Computed values

RPBE on rescaled r²SCAN geometries predicts that a freestanding 0.46 nm (111) film of cubic W (No. 229) (5-layer slab) has a density of states at the Fermi level of 0.662 states/(eV atom).
transition-state theory with Eckart tunneling on PBE0-D3(BJ)//ωB97X-D3(BJ) predicts that the gas-phase reaction SiCl(CH3)3 + SiH3NHSiH3 → Si(CH3)3(N(SiH3)2) + HCl (second reactant: a molecular model of an imide bridge; surface modeled: silicon nitride) (remark: not checked against measurements) has a log10 of the rate constant in cm³ molecule⁻¹ s⁻¹ (100 °C, high-pressure limit) of -32.9, a log10 of the rate constant in cm³ molecule⁻¹ s⁻¹ (200 °C, high-pressure limit) of -29.3, a log10 of the rate constant in cm³ molecule⁻¹ s⁻¹ (300 °C, high-pressure limit) of -26.9 and a log10 of the rate constant in cm³ molecule⁻¹ s⁻¹ (400 °C, high-pressure limit) of -25.2.
ωB97M-V//ωB97X-D3(BJ) gives gaseous Fe(acac) (name: (acetylacetonato)iron) (remark: not checked against measurements; a ground state's spin is unsure) a vertical ionization energy of 6.42 eV, an adiabatic ionization energy of 6.07 eV and an adiabatic electron affinity of 0.65 eV.
r²SCAN-D4//ωB97X-D3(BJ) gives the electron-impact fragmentation of SnCl2(OH) gas into the positive ion SnCl2⁺ and the negative ion OH⁻ (remark: not checked against measurements) a thermochemical threshold energy at 0 K of 10.15 eV.
DFT (PBEsol) predicts that Ga-substituted m-phase ZrO2 (P21/c) with a Ga cation fraction of 6.25% and a compensating O-vacancy fraction of 1.56% (Zr30Ga2O63 SQS supercell, one configuration, matched to the polar phase's (001) plane at +1% biaxial strain, own lowest-energy orientation) (remark: not checked against measurements) has a mean static permittivity (at fixed strain) of 20.0, a static permittivity normal to the film (at fixed strain, with its long axis in the film's plane and its twofold axis in the film's plane) of 22.9, a mean optical permittivity of 5.21, a lowest principal static permittivity (at fixed strain) of 16.9, a middle principal static permittivity (at fixed strain) of 20.2 and a highest principal static permittivity (at fixed strain) of 23.0.
HSE06 (partly with r²SCAN force constants) + T-matrix and Boltzmann transport gives the Li(Ga) defect in GaN (-2 charge state, 1 × 10²⁰ defects per cm³, excluding phonon scattering by free carriers) (remark: the same calculation in r2SCAN missed its lab check on dopants that give free carriers; the defect's scattering is probably a little low) a lattice thermal conductivity at 300 K (perpendicular to c) of 138 W/(m K) and a lattice thermal conductivity at 300 K (along c) of 131 W/(m K).
B3LYP-D4/C-PCM with no outer waters predicts that [TiO(C2H3O2)(H2O)4]⁺(aq) (distorted pentagonal bipyramidal, singlet, ligand bound by 2 carboxyl O; ligand, in any protonation state: acetate) has a O-H bond length of the most positive H of 0.972 Å, a zero-point energy of 402.5 kJ/mol and a coordination number of Ti of 7.
one-shot HSE06 on r²SCAN+rVV10 orbitals and geometries gives a substrate-free Hf0.5Zr0.5O2 film with a thickness of 8 cation layers, cut parallel to the (110) plane of the polar Pca21 crystal (polar c axis, alternating Hf and Zr planes, under +1.5% biaxial strain, clean surfaces) (remark: not checked against measurements; the k-mesh can miss a band edge) an electron affinity (from the bulk band edge, mean of both faces) of 1.13 eV.
DFT (r2SCAN) predicts that polar o-Hf0.5Zr0.5O2 with 6.25% of the cations replaced by Ti (Hf15Zr15Ti2O64 SQS supercell, one configuration, matched to the polar phase's (111) plane at +2% biaxial strain, own lowest-energy orientation) (remark: not checked against measurements) has a shortest edge of the pseudocubic cell of 5.067 Å, a middle edge of the pseudocubic cell of 5.093 Å and a longest edge of the pseudocubic cell of 5.331 Å.
DFT (r2SCAN) gives hydrogen interstitial defect in a-In-Ga-O, In/Ga = 1/2 (q = +1, hydroxyl site: O coordinated by Ga (1.95 Å), Ga (2.06 Å), In (2.39 Å), next O 2.21 Å away from H) (remark: a learned potential made the glass; this method's wavenumbers just missed their lab check) a harmonic O-H stretch wavenumber of 3638 cm-1, a O-H bond length of 0.973 Å and a Bader charge of H of 0.60 e.
DD-PBE0 on HSE06 geometries predicts that the Zr(Si) defect in β-Si3N4 (No. 176) (charge -1, spin 1/2, about Cs symmetry, nucleus: Si with 4 N at 1.72 to 1.76 Å, 3.58 Å from the atom with the most spin, mean of 2 alike) (remark: the isotropic part lacks core polarization) has an isotropic ²⁹Si hyperfine coupling a of -4.83 MHz and an axial ²⁹Si hyperfine coupling b (A∥ = a + 2b) of -0.47 MHz.
r²SCAN+rVV10 predicts that monoclinic HfO2, space group P21/c, with Al on 6.25% and Nb on 6.25% of cation sites (Hf28Al2Nb2O64 SQS supercell, one configuration, matched to the polar phase's (001) plane at +2% biaxial strain, own lowest-energy orientation) (remark: not checked against measurements) has a mean static permittivity (at fixed strain) of 18.4, a static permittivity normal to the film (at fixed strain, with its long axis in the film's plane and its twofold axis in the film's plane) of 20.9, a mean optical permittivity of 4.62, a lowest principal static permittivity (at fixed strain) of 15.4, a middle principal static permittivity (at fixed strain) of 18.9 and a highest principal static permittivity (at fixed strain) of 21.0.
a collision-limit estimate on CCSD(T)//PBE0-D3(BJ) gives the gas-phase reaction BMe3(PMe3) → BMe3 + PMe3 (remark: not checked against measurements) a log10 of an upper bound on the high-pressure rate constant in s⁻¹ (200 °C) of 11.5 and a log10 of an upper bound on the high-pressure rate constant in s⁻¹ (300 °C) of 12.8.
r²SCAN with half a core hole predicts that an O atom (neighbours Zn at 1.87 Å (which has 4 O), Zn at 1.98 Å (5 O), In at 2.08 Å (6 O), In at 2.22 Å (6 O)) in a-InGaZnO4 obtained at a quenching rate of 270 K ps⁻¹ (defect-free quenched configuration #3, spectral broadening 1 eV, measured ZnO peak used as the energy calibration standard) (remark: such values missed their lab check; a learned potential made the glass) has an onset of the O K-edge absorption (where the cross-section reaches 0.25 Mb) of 532.18 eV, a centroid of the O K-edge absorption (over 528 to 548 eV) of 539.12 eV, a peak energy of the O K-edge absorption (1st of 2 peaks) of 534.9 eV and a peak energy of the O K-edge absorption (2nd of 2 peaks) of 539.3 eV.
hybrid DFT (HSE06) predicts that HfO2 (polar orthorhombic, No. 29) doped with Al on 3.12% of cation sites and F on 1.56% of anion sites (mechanically free, single Hf31AlO63F SQS, monodomain, long axis as 1, polarization as 3, sign of P taken from the fluorite reference) (remark: not checked against measurements) has a piezoelectric constant e33 of -1.34 C/m², a piezoelectric constant e31 of -2.18 C/m², a piezoelectric constant e32 of -1.50 C/m², a piezoelectric constant e15 of -0.42 C/m² and a piezoelectric constant e24 of 0.48 C/m².
ωB97M-V//ωB97X-D3(BJ) gives the gas-phase dissociative ionization e⁻ + Rh(Me-amd)(C2H4)2 → Rh(Me-amd)(C2H4) + C2H4⁺ + 2 e⁻ (Me-amd: N,N'-dimethylacetamidinato) (remark: not checked against measurements) a thermochemical threshold energy at 0 K of 11.71 eV.